1. trigonal Bi<sub>2</sub>Mn<sub>2</sub>Ca in P-3m1, #164, neutral Mn<sub>Bi</sub> defect, 30-site supercell: rMS-RPBEl (remark: doubtful: the moment doesn't fit the electron count, so bands are partly filled on this k-mesh) total spin magnetic moment of the cell 4.303 μB, maximum local spin moment 4.242 μB